Computed values

r2SCAN with HSE06 band edges predicts that Mg vacancy in MgHgS2 (space group P3m1) (remark: further charges may be stable) has a transition level above valence band (+2/-1) of 0.76 eV, a transition level below conduction band (+2/-1) of 0.96 eV, a transition level above valence band (-1/-2) of 0.81 eV and a transition level below conduction band (-1/-2) of 0.92 eV.
r2SCAN with HSE06 band edges gives a carbon atom occupying an oxygen lattice site in Pd2La2O5 (space group P42/m, #84) (site 8k at 0.2 0.59 0.24) a transition level above valence band (+2/0) of 1.06 eV, a transition level below conduction band (+2/0) of 1.81 eV, a transition level above valence band (0/-1) of 2.02 eV and a transition level below conduction band (0/-1) of 0.85 eV.